First-principles data

With HSE06 hybrid DFT, we obtain for a thin film exposing the (010) face of CoPtGe (ca. 9 Å thick, in the ordered crystal's own setting, outermost Co sites occupied by Ni) a theoretical VBM–CBM gap of 0.00 eV.

With HSE06 hybrid DFT, we obtain for AlLi2SrSe4 (space group I222) a theoretical VBM–CBM gap of 0.00 eV.

Calculations on the (11-20) surface of WN2 (space group P6_422) (12.6 Å thick) with HSE06 hybrid DFT yield a theoretical VBM–CBM gap of 0.00 eV.

Calculations on PdPtZrMg (space group F-43m) with GGA-PBEsol yield a theoretical VBM–CBM gap of 0.00 eV.

With GGA-PBEsol, we obtain for InLiF3 (space group P-1) a theoretical VBM–CBM gap of 3.48 eV.

With HISS, we obtain for the (110) surface of NbMo2 (space group I4/mmm) (9.0 Å film) a theoretical VBM–CBM gap of 0.00 eV.

Calculations on the (110) surface of Au3Cu2 (space group I4/mmm) (8.0 Å film) with HSE06 hybrid DFT yield a theoretical VBM–CBM gap of 0.00 eV.

With sX-LDA, we obtain for Ni2P2O7 (space group C2/m) (remark: not the ground state) a theoretical VBM–CBM gap of 6.61 eV.